DFT results

We ran DFT (LDA) on a thin film exposing the (11-20) face of KBiS2 (potassium bismuth sulfide) (about 10 Å thick) and found that its ionization energy is 4.60 eV.
We ran DFT (PBEsol) on the (11-20) surface of InGaSb2 in P3m1 (6.7 Å film) and found that its mean distance to the nearest neighbour is 2.683 Å, its distance between the film's outermost nuclei is 5.096 Å and its shortest distance between two atoms is 2.620 Å.
We ran MACE-MPA-0 (machine-learned potential) on a neutral Al vacancy (site 5 of 6) in Ta2NbWAl12 in Pmmm (32-atom cell, from the pure elements) and found that its formation energy is 1.77 eV.
When ScBC in P63/mmc is calculated with PET-OMat-S (machine-learned potential), the formation energy is -0.63 eV/atom.
When beta-silicon nitride in P63/m, #176 is calculated with r2SCAN+rVV10, the theoretical widest gap near the Fermi level is 4.933 eV and the theoretical gap between filled and empty levels is 4.933 eV. When Si3N4 (amorphous) is measured, the band gap is 5.0 eV (298 K).
When trigonal K2PtC2 in P-3m1, #164 is calculated with HSE06@PBE, the theoretical band gap is 1.84 eV.
We ran PW91 on neutral antisite nickel on the germanium sublattice in monoclinic ordered NiGe0.5Si0.5 in P21/m, #11 (32-atom cell, from the pure elements) (remark: doubtful: it includes the strain energy of another functional's geometry) and found that its formation energy is 1.08 eV.
We ran DFT (PBEsol) on rhombohedral ZnGaAl in R-3m, #166 and found that its density of states within about 0.2 eV of the Fermi level is 0.329 states/eV per atom.
When an isolated sheet of monoclinic HfSnS4 in C2/m, #12 (2 layers) is calculated with PBE+D3(BJ), the ionization energy is 6.51 eV.
When a neutral arsenic monovacancy in B8 aluminum arsenide (72-atom cell, As-rich) is calculated with DFT (r2SCAN) (remark: doubtful), the formation energy is 1.30 eV.
When Zn substituting for Pt in MnPtSb in F-43m (25% Zn) is calculated with DFT (r2SCAN), the density of states within about 0.4 eV of the Fermi level is 0.188 states/eV per atom, the spin polarisation near the Fermi level is 69.48 %, the net spin moment of the cell is 18.03 μB and the largest spin moment on one atom is 4.199 μB.
We ran DFT (PBE) on monoclinic Cs2LaYZn2Te6 in C2/m, #12 and found that its volume is 39.0 Å³/atom.
When monoclinic Fe5Pt3Ni4 in Pm, #6 is calculated with DFT (r2SCAN), the net magnetic moment is 1.58 μB/atom.
When lead on the gallium site in trigonal In2GaP2Sb in P3m1, #156 (1 in 4) is calculated with DFT (PBEsol) (remark: doubtful), the net spin moment of the cell is 0.404 μB and the largest spin moment on one atom is 0.046 μB.
We ran DFT (PBEsol) on lead on the aluminum site (site 1 of 3) in D023 zirconium trialuminide in I4/mmm, #139 (1 in 30) and found that its lattice constant a is 4.000 Å, its lattice constant c is 17.29 Å, its mean distance from the doped site to its 12 nearest neighbours is 2.968 Å and its change in volume per atom is 1.410 %.
We ran DFT (PBEsol) on neutral antisite indium on the gallium sublattice in trigonal InGaAl2Sb4 in P3m1, #156 (32-atom cell) and found that its mean outward shift of the defect site's first shell of neighbours is 0.114 Å and its largest shift of a host atom is 0.159 Å.
When monoclinic Hf2TaNbTe8 in C2/m, #12 is calculated with r2SCAN+D3(BJ), the density is 8.039 g/cm³, the mean distance to the nearest neighbour is 2.819 Å, the lattice constant a is 13.22 Å, the lattice constant b is 7.621 Å, the lattice constant c is 9.462 Å and the β of the conventional cell is 134.3 °.
When trigonal Pb3S2Se (11-20) in P-3m1, #164 (4.2 Å film) is calculated with DFT (PBE), the theoretical band gap is 1.67 eV.
We ran DFT (PBEsol) on zirconium on the titanium site in orthorhombic TiCo2NiSi5 in Imm2, #44 (1 in 4) and found that its substitution energy is 0.64 eV.
When magnesium metagermanate ilmenite (11-20) (5.0 Å film) is calculated with DFT (PBEsol), the mean distance to the nearest neighbour is 1.863 Å, the distance between the film's outermost nuclei is 4.250 Å and the shortest distance between two atoms is 1.793 Å.
We ran optB88-vdW on orthorhombic HfNiSi2 (100) in Pmn21, #31 (7.7 Å film) and found that its density of states within about 0.2 eV of the Fermi level is 0.377 states/eV per atom.
We ran DFT (PBEsol) on monoclinic Ru5Rh2 (100) in C2/m, #12 (4.4 Å film) and found that its density of states within about 0.2 eV of the Fermi level is 1.523 states/eV per atom.
When C49-titanium disilicide is calculated with DFT (LDA), the density of states within about 0.2 eV of the Fermi level is 0.273 states/eV per atom.
We ran DFT (PBE) on a neutral cadmium monovacancy in tetragonal ordered Cd0.5Zn0.5Te in P-4m2, #115 (32-atom cell, from the pure elements) (remark: doubtful: it includes the strain energy of another functional's geometry) and found that its formation energy is 1.70 eV.
We ran DFT (PBE) on trigonal Nb2CN (11-20) in P3m1, #156 (6.6 Å film) and found that its density of states within about 0.2 eV of the Fermi level is 0.554 states/eV per atom.
We ran DFT (PBEsol) on the neutral hydrogen interstitial in cubic tantalum carbide (32-atom cell) and found that its density of states within about 0.4 eV of the Fermi level is 0.285 states/eV per atom.
We ran DFT (PBEsol) on an isolated sheet of ordered In0.5Ga0.5Se (remark: doubtful) and found that its electron affinity is 4.43 eV.
We ran r2SCAN+D3(BJ)-ATM on rhombohedral InGaS3 (11-20) in R3c, #161 (6.4 Å film) and found that its ionization energy is 6.50 eV.
When a neutral O vacancy (next to 2 Ge and 1 Ti) in TiSnGe2O8 in Cmmm (24-atom cell) is calculated with DFT (PBEsol), the mean outward shift of the defect site's first shell of neighbours is 0.011 Å and the largest shift of a host atom is 0.160 Å.
When orthorhombic CoPtSi2 (010) in Pmc21, #26 (11.8 Å film) is calculated with DFT (r2SCAN), the work function is 4.73 eV.
When a neutral Co vacancy (site 2 of 2) in Co3NiSi8 in Cmmm (24-atom cell) is calculated with DFT (PBEsol), the mean outward shift of the defect site's first shell of neighbours is -0.034 Å and the largest shift of a host atom is 0.054 Å.
When trigonal Mg3Zn2CdTe6 (10-10) in P31m, #157 (20.1 Å film) is calculated with DFT (PBEsol), the electron affinity is 3.80 eV.